First-principles data

## HfO₂ (P2₁/c), baddeleyite structure, axes a < b < c, β = 100°, in compression along [001], other stresses relaxed
PBEsol results
remark: the structure may change to another form before the highest stress
true compressive stress (at 13.5% compressive strain): 18.7 GPa
true compressive stress (at 14% compressive strain): 19.0 GPa
true compressive stress (at 14.5% compressive strain): 19.4 GPa
true compressive stress (at 15% compressive strain): 21.0 GPa
true compressive stress (at 15.2% compressive strain): 22.0 GPa
true compressive stress (at 15.5% compressive strain): 23.1 GPa

## thermal atomic layer deposition of TiSi₂ from TiI₄ and then SiH₃Cl on the silicon-terminated C54-TiSi₂(111) surface, doses: 10 Pa for 2 s then 100 Pa for 10 s, with 5 s purges
a mean-field microkinetic model on rev-vdW-DF2 (worse than guessing on published processes) results
remark: this model missed its lab check; some by-products' volatility is assumed; saturation is unsure, as dense layers rebuild the surface; rests on which adsorbates are assumed to crowd each other
lowest temperature of the ALD window (scanned from 50 to 400 °C): 350 °C
highest temperature of the ALD window (scanned from 50 to 400 °C): 400 °C